Zr<sub>2</sub>HfSiO<sub>8</sub> (C222) | PBEsol | CBM effective mass 0.87 m_0
trigonal Te (P3121), -0.5% biaxial strain in the (0001) plane | r²SCAN | CBM effective mass 0.09 m_0; vs lab value: unstrained Te (P3121): electron mass = 0.08 m_e